{"compound": "OH-terminated α-cristobalite SiO2(101) bearing 4.9 single Si–OH groups per square nanometer", "system": "C atom (in C12H14Hf; bonded to 3 C and Hf; one of 2 alike) of the adsorbed product of the step O-Hf(MeCp)2(OMe)* + H → O-Hf(MeCp)2* + MeOH (earlier: Hf(MeCp)2Me(OMe) binds at O-H and loses Me as CH4), surface coverage 0.61 nm⁻²", "method": "PBEsol ΔSCF on r2SCAN+rVV10 geometries", "remark": "its lab check passed, but had no case like this; the product may have lower forms", "C 1s core-level binding energy (CLBE, from the surface's pre-adsorption vacuum level, aligned to one measured peak) [eV]": 290.11}
{"compound": "Ru(0001) with one hcp-bound O atom per four top-layer Ru atoms (2×2 periodicity)", "system": "C atom (bonded to 3 H and N; one of 8 alike) of intact adsorbed Mo(NMe2)4, surface coverage 0.99 nm⁻²", "method": "RPBE ΔSCF on r2SCAN+rVV10 geometries", "remark": "its lab check passed, but had no case like this; partly dissociated, with a bond stretched by over 18%", "C 1s core-electron binding energy (CEBE) from EF on a scale anchored to one measured line [eV]": 284.93}
{"compound": "hydroxylated monoclinic HfO2(-111), with 2.3 terminal OH and 2.3 bridging OH per nm²", "system": "C atom (in C3H9HfO3; bonded to 3 H and O; one of 3 alike) of the adsorbed product of the step O-H* + Hf(OMe)4 → O-Hf(OMe)3* + MeOH, coverage 0.76 per nm²", "method": "HSE06 ΔSCF on r2SCAN+rVV10 geometries", "remark": "its lab check passed, but had no case like this; the product may have lower forms", "C 1s core-level binding energy (CLBE, from the surface's pre-adsorption vacuum level, aligned to one measured peak) [eV]": 292.02}